Calculations on In3PAs2 in C2221, No. 20 with PBE0 (remark: doubtful: it includes the strain energy of another functional's geometry) yield an energy difference ΔE with respect to the I-4m2 ordered configuration of -1.764 meV per atom.